First-principles data

| Formula | Case | Functional | Remark | Harmonic wavenumber (intensity-weighted mean) [cm-1] |
|---|---|---|---|---|
| OH-terminated α-cristobalite SiO₂(101) with 4.9 single Si-OH groups per nm² | band of the bend of OH bonded to Si (mixed with the Si-O stretch of OH bonded to Si; motion of the slab's own bonds; 2 modes per cell) at the reacting site before the step O-H* + MoCl5 → O-MoCl4* + HCl, simulation cell of 1.6 nm² | rev-vdW-DF2 | such values missed their lab check in r2SCAN+rVV10 | 977 |